DFT results

amorphous multicomponent oxide with In, Ga and Zn cations in a mole ratio of 3:1:2, O atom (neighbours Zn at 1.93 Å (which has 5 O), In at 2.12 Å (5 O), In at 2.14 Å (6 O), In at 2.36 Å (6 O)), defect-free, quenched sample 7, 1 eV broadening, energy scale calibrated to ZnO's measured peak by r2SCAN with half a core hole (remark: not checked against measurements; a learned potential made the glass) → peak cross-section of the O K-edge absorption (1st of 4 peaks) 1.01 Mb, peak cross-section of the O K-edge absorption (2nd of 4 peaks) 0.72 Mb, peak cross-section of the O K-edge absorption (3rd of 4 peaks) 1.01 Mb, peak cross-section of the O K-edge absorption (4th of 4 peaks) 0.39 Mb